LAK ΔSCF on r2SCAN geometries gives a-InZnO (In:Zn = 1:5) (undefected) (remark: such values missed their lab check; a learned potential made the glass) a Δ⟨BE(O 1s) − BE(Zn 2p)⟩ vs crystalline ZnO, max over 6 quenched samples of -0.35 eV and a 1σ spread of the change in the mean binding energy difference (O 1s − Zn 2p) across 6 quenched samples of 0.08 eV.